First-principles data

Q: What does r²SCAN give for Co1 La1 Si1 (P4/nmm, tetragonal)?
A: The net magnetic moment μ is 0.0 μ_B/atom.

Q: What does r²SCAN+rVV10 give for H1 Se1 Y1(20-21) surface (P-6m2, hexagonal)?
A: The surface energy per unit area is 1.3 J m-2.

Q: What does an optimally tuned hybrid (PBE-based, with a spin-orbit correction) give for ZrBrCl (P-3m1)?
A: The theoretical lowest direct band gap minus fundamental band gap from the optimally tuned hybrid is 0.71 eV.

Q: What does G0W0 with the Bethe-Salpeter equation (from r²SCAN) give for CdCl2 (cadmium dichloride) (P-3m1, trigonal) (remark: estimated for the indirect exciton, with the direct one at 5.49 eV)?
A: The theoretical E_g^opt (G0W0+BSE) is 5.35 eV.
Measurements on CdCl2 (phase not stated) find a band gap of 6.7 eV (35 K, approximate, onset of interband transition above exciton peak, reflectance).

Q: What does r²SCAN give for AlSb doped to 10^18.7 cm⁻³ with tin and grown at 525 °C with the anion chemical potential a fraction 0.4 of the way from the anion-poor to the anion-rich limit?
A: The log10 hole carrier concentration (cm-3) is 17.58 and the chemical-potential supersaturation is 0.0875 eV.

Q: What does GGA-PBE give for a (111) slab of Co2P (dicobalt phosphide) (Fm-3m, cubic) (non-spin-polarized)?
A: The surface energy per unit area is 1.9 J m-2.

Q: What does HSE06 give for Cl2 N2 Nb1 Y1 (I4mm, tetragonal)?
A: The theoretical minimum direct energy gap is 2.37 eV.

Task: estimate the r²SCAN result for Sb3 Si1 Zr5(10-10) surface (P63/mcm, hexagonal).
Answer: electron work function 4.1 eV

Task: estimate the PBEsol result for Si: silicon with 3 Si removed, in charge state −2, structure 261d5c.
Answer: energy difference ΔE with respect to the starting configuration -1.39 eV

Q: What does r²SCAN give for He at an interstitial site in C4 Ga2 Mo2 Ti3 (R-3m, rhombohedral)?
A: The change in total cell magnetisation on addition of one helium atom is 0.00 μ_B.

Task: estimate the r²SCAN result for Ba2 In1 Pd2(110) surface (Fdd2, orthorhombic).
Answer: surface energy per unit area 0.6 J m-2

Q: What does r²SCAN+D4 give for Cl1 O2 Sb1 Zn1 (P4mm, tetragonal)?
A: The mass density is 4.94 g/cm³ and the energy relative to competing phases is 19 meV/atom.